{"compound": "CaYbAgSi3", "space_group": "Fmmm", "method": "r2SCAN", "reflectivity for light of wavelength 450 nm [%]": 46, "reflectivity for light of wavelength 550 nm [%]": 42, "reflectivity for light of wavelength 633 nm [%]": 40, "reflectivity for light of wavelength 650 nm [%]": 40}
{"compound": "C12H17NO4S", "space_group": "P21", "method": "HSE06", "computed band gap E_g [eV]": 5.21}
{"compound": "CsBiSnBr6", "space_group": "P312", "method": "r2SCAN+rVV10", "electron effective mass in the ab plane [m0]": 0.71, "c-axis electron effective mass [m0]": 1.5}
{"compound": "Mg2Pd3Hg", "space_group": "Cmmm", "method": "r2SCAN", "average volume per atom [Å³ per atom]": 16.3}
{"compound": "Sr3TeSe2", "space_group": "P-3m1", "method": "r2SCAN+rVV10", "Bader partial charge averaged over Sr sites [e]": 1.50, "Bader partial charge averaged over Te sites [e]": -1.46, "Bader partial charge averaged over Se sites [e]": -1.51}
{"compound": "Ta2PdSe4S2", "space_group": "C2/m", "method": "r2SCAN+rVV10", "formation energy per atom [eV atom⁻¹]": -0.86}
{"compound": "Rb3TlBr4", "space_group": "I4/mmm", "method": "r2SCAN+rVV10 shifted to the HSE06 gap", "n(0)": 1.76, "high-frequency relative permittivity": 3.08, "refractive index at 589 nm": 1.80, "long-wavelength birefringence": 0.013, "birefringence Δn at 589 nm": 0.021, "V-number": 22}
{"compound": "CsHg2InBr4", "space_group": "P1", "method": "r2SCAN+rVV10", "VB1–VB2 splitting [eV]": 0.75}
{"compound": "In2TeSe2", "space_group": "I41md", "method": "r2SCAN+rVV10", "In-site V_zz [×10²¹ V/m²]": -8.90, "η_Q(In)": 0.38, "In quadrupolar coupling constant C_Q (absolute value) [MHz]": 166, "highest In NQR frequency [MHz]": 27.4, "Te-site V_zz [×10²¹ V/m²]": -55.4, "η_Q(Te)": 0.24}
{"compound": "Pd2CuZn3Al3", "space_group": "P-62m", "method": "r2SCAN", "worst-axis ρ_0λ [×10⁻¹⁶ Ω m²]": 16.6}
{"compound": "Sc4PtAl", "space_group": "F-43m", "method": "r2SCAN", "C11 [GPa]": 138, "C12 [GPa]": 57.7, "C44 [GPa]": 32.5}
{"compound": "ScNbRh2Bi2", "space_group": "Pmn21", "method": "r2SCAN+SOC", "valence-band spin splitting [meV]": 14, "linear spin-splitting coefficient for holes [eV Å]": 0.49, "spin splitting Δ_CB [meV]": 60, "spin-splitting strength α in the conduction band [eV Å]": 0.70}